Calculated properties

Compound  Symmetry  System  Theory  Remark  Result
the aqueous cleavage of the Hf-O bond of Hf(OH)3-OHf(OH)3 (a cluster model of HfO2) by HF  -  no further explicit waters, etchant at 1 mol/L, a path on which the metal first binds the new group  PBE0-D3(BJ)/SMD//B3LYP-D4  this method missed its lab check; the metal has fewer neighbors than in many solids, so may react far more easily than its film; the metal may hold too few waters; ωB97M-V's barriers on metals are below measured ones; forms with a further bridge, which can be much lower, were left out  ΔG‡(25 °C, largest rise from reactants or any earlier minimum) 60.9 kJ mol⁻¹; log10 of the Eyring rate constant per bond (s⁻¹) at 25 °C and 1 M etchant 2.1
hydroxylated α-cristobalite SiO$_2$(101) (single silanols, 4.9 OH/nm²)  -  band of the Si-O stretch of OH bonded to Si (one mode per cell) at the reacting site before the step O-HfCl(OH)2* + H2O → O-Hf(OH)3* + HCl (earlier: HfCl4 binds at O-H and loses Cl as HCl, then H2O replaces the grafted group's Cl with OH, releasing HCl (twice)), 1.6 nm² surface cell  r²SCAN+rVV10  such values missed their lab check in r2SCAN+rVV10  harmonic vibrational wavenumber ν̃ 958 cm⁻¹; ω$_{harm}$ (D in place of H) 958 cm⁻¹
Ga$_2$O$_3$ with an amorphous structure  -  O atom (bonded to 3 Ga; 2.82 Å from the defect) at an O vacancy with one H 2.4 Å away (charge -1; as H on metal; the missing O was bonded to 4 Ga; the metals nearest to the vacant site are Ga at 1.2 Å, Ga at 1.5 Å, Ga at 3.2 Å, Ga at 3.4 Å and Ga at 3.4 Å)  r2SCAN meta-GGA  not checked against measurements; a learned potential made the glass; metals trap two of the electrons; without the cell's charged background, about 0.2 eV higher per unit of positive charge; with the core hole its sign may differ  initial-state contribution to the O 1s binding energy shift from the average over O atoms in the defect-free film 0.42 eV; O 1s binding energy shift in the initial-state approximation, relative to the same atom without the defect 0.11 eV
amorphous InGaZnO$_4$ surface with 6.9 OH groups per square nanometer  -  reaction O-InEt2* + H2O → O-InEt(OH)* + C2H6 (co-reactant's ligand exchange; following O-H* + InEt3 → O-InEt2* + C2H6; the grafted In is bonded to two O of the surface), cell area 1.16 nm²  transition-state theory on rev-vdW-DF2//r²SCAN+rVV10  r2SCAN+rVV10 missed its lab check on barriers; one patch of a glass that a learned potential made; other bonds change too; the barrier may be largely the molecule's release from another site  decadic logarithm of the unimolecular rate constant (s⁻¹) for reaction of the adsorbed complex at 300 °C 1.4; decadic logarithm of the unimolecular rate constant (s⁻¹) for reaction of the adsorbed complex at 400 °C 3.0
amorphous oxide of In and Zn in the atomic ratio 1:2  -  Zn atom (bonded to 4 O at 1.90 to 2.06 Å), defect-free quenched configuration #6  r²SCAN with semicore states  such values missed their lab check; a learned potential made the glass  nuclear quadrupole coupling constant C_Q of ⁶⁷Zn 28.6 MHz
In$_2$O$_3$ with an amorphous structure  -  O atom (bonded to 4 In; 3.26 Å from the defect) at interstitial H (charge -1; as a hydroxyl; nearest metals In at 2.7 Å, In at 2.8 Å, In at 2.9 Å, In at 3.2 Å and In at 3.7 Å)  r2SCAN meta-GGA  such values missed their lab check; a learned potential made the glass; metals trap two of the electrons, and in HSE06 such forms are almost never as stable as charge +1  ¹⁷O quadrupolar coupling constant C_Q -3.89 MHz; electric field gradient asymmetry parameter 0.23
BN  F-43m  Ag on B's site  r2SCAN meta-GGA  -  Bader charge on Ag for defect charge state q = -2 0.51 e
4H-silicon carbide  -  magnesium atom occupying a silicon lattice site next to a vanadium atom occupying a silicon lattice site, 4H polytype, charge state -1, first Si site: 4 C neighbours at 1.88–1.89 Å, second Si site: 4 C neighbours at 1.89–1.90 Å  r2SCAN meta-GGA  -  mean QTAIM charge q(Si) of 2 atoms 3.5 Å from the centre of the defect 2.75 e; mean QTAIM charge q(Si) of 5 atoms 4.1 Å from the centre of the defect 2.74 e; Bader charge on a single Si atom at 4.4 Å from the defect centre 2.73 e
sapphire (alumina)  -  hafnium atom occupying an aluminum lattice site next to a lanthanum atom occupying an aluminum lattice site (HfAl–LaAl), charge +2, spin 1/2, about C1 symmetry, nucleus: La with 11 O at 2.13 to 3.06 Å, part of the defect, 4.13 Å from the atom with the most spin  PBEsol on HSE06 geometries  the isotropic part lacks core polarization  isotropic HFCC for lanthanum-139 -14.5 MHz; b(¹³⁹La) (A∥ = a$_{iso}$ + 2b) 65.8 MHz
wurtzite aluminum nitride  -  hafnium atom occupying an aluminum lattice site next to a lithium atom occupying an aluminum lattice site (HfAl–LiAl), charge +1, spin 1, about Cs symmetry, nucleus: N with 3 Al at 1.89 to 1.91 Å and 1 Li at 2.14 Å, with the most spin, mean of 2 alike  r²SCAN on HSE06 geometries  -  C$_Q$(¹⁴N) 5.31 MHz; site spin magnetisation (Voronoi-cell integration) 0.716 electrons
silicon (100) surface (2×1) whose dimers each carry one hydrogen atom and one OH group, with all the groups on the same side of the row  -  N atom (in a molecule with no bond to the surface; bonded to H, C and N; donating an H bond to O) of intact adsorbed 1,2,4-triazole, coverage 0.85 × 10¹⁴ cm⁻²  PBEsol ΔSCF on r²SCAN+rVV10 geometries  the surface is metastable, as it has a lower form  BE(N 1s) relative to E$_{vac}$ of the surface prior to adsorption (single-line experimental calibration) 405.94 eV
TaN (tantalum nitride)  #187  cleavage on the (01-12) plane, isostructural with WC  r2SCAN meta-GGA  this method missed its lab check; r2SCAN probably overstates the clean faces' magnetism; leaves out plastic flow and lattice trapping  minimum Griffith mode-I fracture toughness over crack-front directions 2.09 MPa m^0.5; highest mode-I Griffith critical stress intensity K$_G$ among all crack-front directions 2.14 MPa m^0.5
Al$_2$SbAs  #115  interstitial iron atom (Fe$_{\mathrm{i}}$), chemically ordered alloy  DD-RSH-CAM  a lower state may be missing; a further charge may be stable; this method missed its lab check  upper limit of the stable charge-state range 2 e; lowest stable charge state q 0.00 e
zircon-type hafnium silicate  -  fluorine atom occupying an oxygen lattice site next to a silicon-on-hafnium antisite (FO–SiHf), minimum-energy configuration at every charge state  HSE06 hybrid DFT  not checked against measurements  relaxation volume for q = +1, E$_F$ at the VBM -6.1 Å3; relaxation volume for q = +1, E$_F$ at the CBM -2.2 Å3; change in formation energy per unit tensile biaxial strain in the (001) plane for charge state +1 with the Fermi level at the valence band maximum 298 meV/%; strain derivative of the defect formation energy for uniaxial stress along [100] (tensile strain positive), charge state +1, E$_F$ at the VBM, minimum over defect orientations 60 meV/%; maximum strain derivative of the defect formation energy over orientations, uniaxial tension along [100], charge state +1, Fermi level at the VBM 224 meV/%
monoclinic ZrO$_2$(-111), initially bare, with O replaced by 2 F at 0.8 per nm²  -  recoil ejection of ZrF from the surface, ZrF with its bridging ligands kicked collectively along the outward normal, 5 Zr–O + 1 Zr–F + 1 F–Zr bonds to the surface, Zr depth 1.15 Å below the top atom, cell area 1.33 nm², 0 K  r2SCAN meta-GGA  -  mean length of its Zr–O bonds with the surface prior to the kick 2.13 Å; pre-recoil Zr–F bond distance between the kicked species and the surface 2.78 Å; pre-recoil F–Zr bond distance between the kicked species and the surface 2.16 Å; Zr-F bond distance internal to the group, pre-kick 2.17 Å; net charge of the group from Bader analysis before the impulse 1.91 e; q$_{Bader}$ of the kicked Zr (before the kick) 2.69 e
amorphous 3:2:1 indium-gallium-zinc oxide  -  Ga atom (bonded to 4 O at 1.83 to 1.88 Å), defect-free quenched configuration #5  LAK on r²SCAN geometries  such values missed their lab check; a learned potential made the glass  gallium-71 quadrupolar coupling C_Q 12.6 MHz